Computed values

| formula | space group | functional | ΔEf [eV per atom] |
|---|---|---|---|
| NbCd8Zn7Si16P32 | I-4 | DFT (r2SCAN) | -0.30 |